Calculations on K2In2O2TeS (Pmm2, no. 25) with r²SCAN+rVV10 yield a calculated band gap of 0.00 eV.
With CHGNet 0.3.0 (machine-learned potential), we obtain for VPd5Te (P4/mmm, no. 123) (uniaxial strain ε = -1.5% along [001]) a volume of 17.1 Å³ per atom.
Calculations on KTaI6 (C2/m, no. 12) with rev-vdW-DF2 yield a mean electron mass of 0.71 electron masses.
Calculations on SrW2Se6 (C2/m, no. 12) with DFT (LDA) (remark: doubtful: it includes the strain energy of another functional's geometry) yield an energy of formation of -0.57 eV per atom.
Calculations on Ba2AgAu4Sb3 (P-4m2, no. 115) with optB88-vdW (remark: doubtful: it includes the strain energy of another functional's geometry) yield an energy of formation of -0.57 eV per atom.
Calculations on TaNbO5 (Pm, no. 6) with DFT (r2SCAN) yield an energy of formation of -3.01 eV per atom.
Measurements on TaS2 (phase not stated) find a formation enthalpy of -84.6 kcal/mol, or -1.22 eV/atom (298 K). With TM, we obtain for TaS2 (tantalum(IV) sulfide) (Pa-3, no. 205) (remark: doubtful: it includes the strain energy of another functional's geometry) an energy of formation of -0.67 eV per atom.
Calculations on Hf5Ag3 (P4/mmm) (on the lattice of Hf5Zn3) with N12 yield a calculated band gap of 0.00 eV.
Calculations on Au2CoSn (P4/mmm, no. 123) with TM (remark: doubtful: it relaxed to a cell whose proportions differ from the given one's by over 8%) yield a density of states within about 0.2 eV of the Fermi level of 0.604 states/eV per atom, a mean Fermi velocity of 5.118 10⁵ m/s, a spin polarisation near the Fermi level of -51.15 % and a largest spin moment on one atom of 1.853 μB.
Calculations on MgSc2Fe (P4/mmm, no. 123) (+2% equibiaxial strain in (001)) with DFT-PBEsol (remark: doubtful) yield a mean Fermi velocity of 3.092 10⁵ m/s and an energy relative to the unstrained cell of 6.860 meV/atom.
Calculations on HfSTe (P2/m, no. 10) with rMS-RPBEl (remark: doubtful: it includes the strain energy of another functional's geometry) yield an energy of formation of -1.15 eV per atom.
Calculations on C6H13ClN2 (Cmc21) with HSE06+D3(BJ) yield a calculated band gap of 6.19 eV.